Computed values

mBEEF gives the lanthanum aluminum tin silicide LaAl₂SnSi (space group Cmcm, #63) a formation energy from the elements of -0.29 eV atom⁻¹.
hybrid DFT (HSE06) gives the Nb-Al-W compound Nb₂AlW₁₂ (space group I4/m, #87) a formation energy from the elements of 0.00 eV atom⁻¹.
TPSS gives Ag2Al6As3PTe4 (space group Fmm2) (remark: doubtful: it includes the strain energy of another functional's geometry) a formation energy from the elements of -0.38 eV atom⁻¹.
DFT-PBEsol predicts that Pt4Ag (space group C2/m) has a formation energy from the elements of 0.02 eV atom⁻¹.
rev-vdW-DF2 predicts that the Ti-Cu-Al compound Ti₃CuAl₂ (space group P2/m, #10) (remark: doubtful: it includes the strain energy of another functional's geometry) has a formation energy from the elements of -0.31 eV atom⁻¹.
BEEF-vdW predicts that the Ag-Cu compound AgCu₂ (space group I4/mmm, #139) (remark: doubtful: it includes the strain energy of another functional's geometry) has a formation energy from the elements of 0.11 eV atom⁻¹.
r2SCAN+rVV10 predicts that Pb₄SnGeBr₁₂ (space group C2/m, #12) has a formation energy from the elements of -1.10 eV atom⁻¹.
DFT-PBEsol gives FeCo2Ni2 (space group R3m) a formation energy from the elements of 0.02 eV atom⁻¹.
DFT (LDA) predicts that Hg2NCl (space group P63/mmc) (remark: doubtful: it includes the strain energy of another functional's geometry) has a formation energy from the elements of 0.04 eV atom⁻¹.
SG4 gives a sheet of NbS2F2 (space group P-1) (1 layer) (remark: doubtful: it includes the strain energy of another functional's geometry) a formation energy from the elements of -1.83 eV atom⁻¹.
DFT (r2SCAN) predicts that SrPdAgAs2 (space group P4/nmm) has a formation energy from the elements of -0.73 eV atom⁻¹.
As measured, ZnSe (zincblende, F-43m) has a formation enthalpy of -163.2 kJ/mol, or -0.8457 eV/atom (300 K). DFT (r2SCAN) gives zinc monoselenide (space group Pmmn, #59) a formation energy from the elements of -0.75 eV atom⁻¹.
DFT (r2SCAN) gives LaOH (space group F4̄3m, #216) a formation energy from the elements of -2.40 eV atom⁻¹.
DFT-PBEsol predicts that Li₄Ba₂Cd₄SiGe₃ (space group Cm, #8) has a formation energy from the elements of -0.41 eV atom⁻¹.
BEEF-vdW predicts that Sn₃Br₂I₄ (space group P3̄m1, #164) has a formation energy from the elements of -0.83 eV atom⁻¹.
r2SCAN+D4 predicts that a two-dimensional (2D) nanosheet of BiSb₃SeTe₅ (space group Cm, #8) (1 layer) (remark: doubtful: it includes the strain energy of another functional's geometry) has a formation energy from the elements of -0.14 eV atom⁻¹.
DFT (LDA) predicts that the In-Al compound InAl₂ (space group P3̄m1, #164) has a formation energy from the elements of 0.15 eV atom⁻¹.
DFT-PBEsol gives Ag₄HgGe₂S₇ (space group Cc, #9) a formation energy from the elements of -0.24 eV atom⁻¹.
r2SCAN+rVV10 gives Ge₂BiSb₃Te₈ (space group Pm, #6) a formation energy from the elements of -0.13 eV atom⁻¹.
DFT-PBEsol predicts that Bi₄P₄TeS₃ (space group Pm, #6) has a formation energy from the elements of -0.06 eV atom⁻¹.
DFT-PBEsol gives the calcium titanium tin oxide Ca₂Ti₂SnO₈ (space group C2/m, #12) a formation energy from the elements of -2.87 eV atom⁻¹.
optB88-vdW gives InAlTe3 (space group R3m) a formation energy from the elements of -0.34 eV atom⁻¹.
hybrid DFT (HSE06) gives NaCuBrI (space group P3m1, #156) a formation energy from the elements of -1.03 eV atom⁻¹.
SCAN+rVV10 predicts that MgHgS2 (space group Cm) (remark: doubtful: it includes the strain energy of another functional's geometry) has a formation energy from the elements of -0.94 eV atom⁻¹.
MS1 predicts that SrRu2O6 (space group P-31m) (remark: doubtful: a missing or small moment may come from starting with too little spin, or none) has a formation energy from the elements of -1.50 eV atom⁻¹.
DFT (r2SCAN) gives PbSiGe6 (space group I-4) a formation energy from the elements of 0.10 eV atom⁻¹.
DFT-PBEsol gives the platinum nickel germanide Pt₂NiGe₄ (space group R3̄m, #166) a formation energy from the elements of -0.36 eV atom⁻¹.
hybrid DFT (HSE06) gives AuAg3In8 (space group Pm-3m) (remark: doubtful: it includes the strain energy of another functional's geometry) a formation energy from the elements of -0.09 eV atom⁻¹.
HSE06+D3(BJ) gives Pt2SeS3 (space group P-3m1) (remark: doubtful: it includes the strain energy of another functional's geometry) a formation energy from the elements of -0.49 eV atom⁻¹.
DFT (LDA) gives Mg5MnS6 (space group C2/m) (remark: doubtful: it includes the strain energy of another functional's geometry) a formation energy from the elements of -1.35 eV atom⁻¹.
SevenNet-0 (machine-learned potential) predicts that Sc₄Si₃GeO₁₄ (space group P1, #1) has a formation energy from the elements of -3.04 eV atom⁻¹.
hybrid DFT (HSE06) gives the scandium phosphide Sc₃P (space group Pnma, #62) (remark: doubtful: it includes the strain energy of another functional's geometry) a formation energy from the elements of -0.93 eV atom⁻¹.